Calculated properties

CuInP2S6-type monolayer of AgBiP2Se6 at the transition state of uniform reversal with its dipole like the polar form's, dipole pointing up, out-of-plane field D/ε0, positive pointing up, clamped ions / r2SCAN+rVV10 (remark: not checked against measurements) / energy relative to its polar form at -2 V/nm -1.65 meV per 10-atom cell / energy relative to its polar form at -1 V/nm -0.26 meV per 10-atom cell / energy relative to its polar form at -0.4 V/nm 0.56 meV per 10-atom cell / energy relative to its polar form at 0 V/nm 1.11 meV per 10-atom cell / energy relative to its polar form at 0.4 V/nm 1.64 meV per 10-atom cell / energy relative to its polar form at 1 V/nm 2.44 meV per 10-atom cell